[PBE] NbWS3Se in P3m1 (remark: doubtful: it includes the strain energy of another functional's geometry): E_f = -0.90 eV atom⁻¹
[PBEsol] monoclinic GeSiN2O in Cc: E_f = -1.20 eV atom⁻¹
[SevenNet-0 (machine-learned potential)] rhombohedral MoNbN2 in R-3m (remark: doubtful: it relaxed to a cell whose proportions differ from the given one's by over 8%): E_f = -0.52 eV atom⁻¹
[PBEsol] hexagonal carborundum in P6_3/mmc: E_f = 0.44 eV atom⁻¹; vs measured: SiC (phase not stated): formation enthalpy -65.3 kJ/mol (298 K, marked uncertain)
[SevenNet-0 (machine-learned potential)] rhombohedral HgSbO2 in R-3m (remark: doubtful: it relaxed to a cell whose proportions differ from the given one's by over 8%): E_f = -0.76 eV atom⁻¹
[MACE-MPA-0 (machine-learned potential)] Ni5Ga3 in Cmmm: E_f = -0.37 eV atom⁻¹
[PBEsol] hexagonal AgIn5Te3 in P-62m: E_f = 0.00 eV atom⁻¹
[MACE-MPA-0 (machine-learned potential)] TiSn3S6Se2 in Cm: E_f = -0.57 eV atom⁻¹